{"compound": "Mg3Nb6O11", "space_group": "P-3m1", "system": "(01-11)-oriented surface, half a plane of Mg termination above Nb4O5, from the bulk band edges", "method": "r2SCAN", "E_vac − E_CBM [eV]": 3.14}